{"compound": "Pd2Ni2Zr3Sb4", "space_group": "No. 6", "system": "electron carriers", "method": "HSE06 with spin–orbit coupling", "thermoelectric power at room temperature and a carrier density of 1e+18 cm⁻³ [uV/K]": -17, "thermoelectric power at room temperature and a carrier density of 1e+19 cm⁻³ [uV/K]": -17, "thermoelectric power at room temperature and a carrier density of 1e+20 cm⁻³ [uV/K]": -18, "thermoelectric power at room temperature and a carrier density of 1e+21 cm⁻³ [uV/K]": -21}
{"compound": "WO2(SeO3)", "space_group": "Cc", "system": "electrons", "method": "HSE06 with spin–orbit coupling", "thermoelectric power at room temperature and a carrier density of 1e+18 cm⁻³ [uV/K]": -758, "thermoelectric power at room temperature and a carrier density of 1e+19 cm⁻³ [uV/K]": -559, "thermoelectric power at room temperature and a carrier density of 1e+20 cm⁻³ [uV/K]": -361, "thermoelectric power at room temperature and a carrier density of 1e+21 cm⁻³ [uV/K]": -160}
{"compound": "MgCu2GeTe4", "space_group": "No. 121", "system": "hole carriers", "method": "HSE06 with spin–orbit coupling", "thermoelectric power at room temperature and a carrier density of 1e+18 cm⁻³ [uV/K]": 440, "thermoelectric power at room temperature and a carrier density of 1e+19 cm⁻³ [uV/K]": 249, "thermoelectric power at room temperature and a carrier density of 1e+20 cm⁻³ [uV/K]": 91, "thermoelectric power at room temperature and a carrier density of 1e+21 cm⁻³ [uV/K]": 29}
{"compound": "ZnCaSrAs2", "space_group": "No. 36", "system": "hole carriers", "method": "HSE06 with spin–orbit coupling", "thermoelectric power at room temperature and a carrier density of 1e+18 cm⁻³ [uV/K]": 395, "thermoelectric power at room temperature and a carrier density of 1e+19 cm⁻³ [uV/K]": 211, "thermoelectric power at room temperature and a carrier density of 1e+20 cm⁻³ [uV/K]": 90, "thermoelectric power at room temperature and a carrier density of 1e+21 cm⁻³ [uV/K]": 33}